BaTa4O6 in P4/mmm, Sr_Ba center, sublattice concentration 1/4
functional: vdW-DF2
remark: doubtful: it includes the strain energy of another functional's geometry
ΔE_sub: 0.2 eV

AgIBr2 in C2/m, Hg_Ag center, sublattice concentration 1/8
functional: r2SCAN+SOC
remark: doubtful: it includes the strain energy of another functional's geometry
ΔE_sub: 0.4 eV

Ti5Pt3 in Cmmm, Co_Pt center (next to 4 Pt and 8 Ti), sublattice concentration 1/12
functional: r2SCAN+rVV10
ΔE_sub: 1.6 eV

2H-WSe2, Ge_W center, sublattice concentration 1/18
functional: rVV10
remark: doubtful
ΔE_sub: 3.6 eV

LaScPd6 in P4/mmm, In_Pd center (next to 8 Pd and 4 Sc), sublattice concentration 1/24
functional: r2SCAN meta-GGA
remark: doubtful
ΔE_sub: -0.9 eV

Ba2CaS3 in P-3m1, Cs_Ba center, sublattice concentration 1/8
functional: r2SCAN meta-GGA
ΔE_sub: 4.2 eV

ordered In0.5Ga0.5P0.25As0.75 in C2, Te_As center (site 1 of 2), sublattice concentration 1/12
functional: PET-OMat-S+D3(BJ) (machine-learned potential)
ΔE_sub: 0.2 eV

HfMn8Al3 in P3m1, Sn_Al center (next to 3 Al, 1 Hf and 12 Mn), sublattice concentration 1/9
functional: DFT (PBEsol)
ΔE_sub: 1.0 eV

Tl3BS3 in P2_1/m, As_S center (site 2 of 2), sublattice concentration 1/12
functional: vdW-DF-cx
remark: doubtful: it includes the strain energy of another functional's geometry
ΔE_sub: 3.0 eV

Zr4BN2 in Cmcm, F_N center, sublattice concentration 1/12
functional: SevenNet-0 (machine-learned potential)
ΔE_sub: -0.1 eV

CaCu2O3 in Pmmn, Li substituting for Ca, 1 in 8
functional: PET-OMat-S (machine-learned potential)
ΔE_sub: 2.8 eV

Y12Ni6Sn in Im-3, Ag_Ni center, sublattice concentration 1/12
functional: r2SCAN meta-GGA
ΔE_sub: 0.5 eV

Fr2ZnTe2 in C2/c, I_Te center, sublattice concentration 1/12
functional: r2SCAN+D3(BJ)-ATM
remark: doubtful
ΔE_sub: 0.6 eV

Ti3Rh2Au in P4/mmm, Mn_Ti center (next to 8 Rh and 4 Ti), sublattice concentration 1/12
functional: r2SCAN meta-GGA
ΔE_sub: 0.3 eV

TiPd in P4/mmm, Cu substituting for Pd, 1 in 16
functional: HSE06 hybrid DFT
remark: doubtful: it includes the strain energy of another functional's geometry
ΔE_sub: 1.2 eV

VPdTe4, Cr_V center in a sheet, sublattice concentration 1/6
functional: r2SCAN meta-GGA
remark: doubtful
ΔE_sub: 0.4 eV